Calculated properties

compound & symmetry & theory & result & experiment \\
\hline
rhombohedral C60 polymer (C) & R-3m & r2SCAN & r2SCAN gap without the coupling 0.81 eV & C (phase not stated): band gap = 5.47 eV (300 K) \\
stibioclaudetite (SbAsO3) & P21/c & r2SCAN+rVV10 & bulk over shear modulus 1.28; longitudinal sound speed 3.12 km/s; transverse sound speed 1.93 km/s; mean sound speed 2.12 km/s; Debye temperature 252 K; minimum lattice thermal conductivity 0.61 W/(m K) & - \\
C$_{20}$H$_{22}$O$_{4}$ & C2 & r2SCAN+rVV10 & bulk over shear modulus 2.47; longitudinal sound speed 3.68 km/s; transverse sound speed 1.89 km/s; mean sound speed 2.11 km/s; Debye temperature 304 K; minimum lattice thermal conductivity 0.97 W/(m K) & - \\
Sc$_{5}$Zr$_{5}$Bi$_{6}$ & Amm2 & r2SCAN & bulk modulus 85 GPa & - \\
Nd3MnBi5 & P63/mcm & r2SCAN+rVV10 & mean Bader charge (Nd) 1.43 e; mean Bader charge (Mn) 0.66 e; mean Bader charge (Bi) -0.99 e & - \\
Rb$_{2}$V$_{3}$F$_{8}$ & C2/m & r2SCAN+U & effective density of valence states at 300 K 2e+21 per cm³; distance to the next valence band of its spin 0.00 eV; distance to the valence top of the other spin 0.08 eV & - \\
Ba$_{2}$Sr$_{3}$Al$_{5}$Ge & P-6m2 & r2SCAN & plasma frequency 2.13 eV; rms Fermi velocity 4.43 ×10⁵ m/s; resistivity times mean free path 51.1 ×10⁻¹⁶ Ω m²; lowest plasma frequency 1.54 eV; highest plasma frequency 2.36 eV; resistivity times mean free path along best axis 41.0 ×10⁻¹⁶ Ω m² & - \\
Rb$_{2}$PtBr$_{2}$Cl$_{4}$ & I4/mmm & r2SCAN+rVV10 & energy of formation -1.4 eV/atom & - \\